At the SG4 level, Ni6Co6W2NbTa [Imm2] (remark: doubtful: it includes the strain energy of another functional's geometry) shows an alloy formation enthalpy from the Amm2 parent compounds TaWCo3Ni3 and NbWCo3Ni3 of -0.028 meV per atom.